Calculated properties

formula; case; functional; result
the transition state of the gas-phase reaction Si(CH3)3(OCH3) + Si(OH)2(OSiH3)2 → Si(CH3)3(OSi(OH)(OSiH3)2) + CH3OH; "singlet path; second reactant: a molecular model of a geminal silanol; surface modeled: silica"; ωB97X-D3(BJ); "absolute value of the imaginary frequency 218 cm^-1; Hirshfeld partial charge summed over the first reactant's atoms 0.19 e"
transition state of the gas-phase reaction Hf(CH3)2Cp2 + Si(NH2)4 → Hf(NHSi(NH2)3)(CH3)Cp2 + CH4; "singlet path; second reactant: a molecular model of an amino group; surface modeled: silicon nitride"; ωB97X-D3(BJ); "absolute value of the imaginary frequency 1370 cm^-1; r_Hf–H (extra reactant–reactant bond) 2.14 Å; Mayer bond order of the additional Hf–H bond between the two reactants 0.21; Hirshfeld partial charge summed over the first reactant's atoms 0.03 e"
transition state of the gas-phase reaction Si(CH3)3(N(CH3)2) + Si(NH2)(OSiH3)3 → Si(CH3)3(NH2) + Si(OSiH3)3(N(CH3)2); "singlet path; second reactant: a molecular model of an amino group on oxide; surface modeled: silicon oxynitride"; ωB97X-D3(BJ); "absolute value of the imaginary frequency 76 cm^-1; Hirshfeld partial charge summed over the first reactant's atoms 0.16 e"
the transition state of the gas-phase protolysis Ir(acac)(CO)2 + HI → IrI(CO)2 + Hacac; "singlet path; Hacac: acetylacetone (enol), acac: acetylacetonate"; ωB97X-D3(BJ); "absolute value of the imaginary frequency 102 cm^-1; Hirshfeld partial charge summed over the first reactant's atoms 0.31 e"
transition state for gas-phase ligand exchange between BCl₃ and AlH₃ to give BHCl₂ and AlH₂Cl; reaction step 2 of 2 on the singlet potential energy surface; ωB97X-D3(BJ); "absolute value of the imaginary frequency 87 cm^-1; r_B–Al (extra reactant–reactant bond) 2.67 Å; Mayer bond order of the additional B–Al bond between the two reactants 0.14; Hirshfeld partial charge summed over the first reactant's atoms -0.10 e"
first-order saddle point on the gas-phase protolysis pathway from RuCl₄ + CH₃OH to Ru(CH₃O)Cl₃ + HCl; singlet reaction channel; ωB97X-D3(BJ); "absolute value of the imaginary frequency 994 cm^-1; Hirshfeld partial charge summed over the first reactant's atoms -0.16 e"
transition state of the gas-phase reaction Hf(N(CH3)2)3Cp + HOSiH2OSiH2OH → Hf(OSiH2OSiH2OH)(N(CH3)2)2Cp + HN(CH3)2; "singlet path; second reactant: a molecular model of a pair of neighbouring silanols; surface modeled: silica"; ωB97X-D3(BJ); "absolute value of the imaginary frequency 48 cm^-1; Hirshfeld partial charge summed over the first reactant's atoms 0.22 e"
transition state of the gas-phase oxidative addition Rh(EtCp) + SiH2Cl2 → Rh(SiH2Cl)(EtCp)Cl; reaction step 2 of 2 on the singlet potential energy surface; ωB97X-D3(BJ); "absolute value of the imaginary frequency 115 cm^-1; r_Rh–Cl (extra reactant–reactant bond) 2.47 Å; Mayer bond order of the additional Rh–Cl bond between the two reactants 0.42; Hirshfeld partial charge summed over the first reactant's atoms 0.20 e"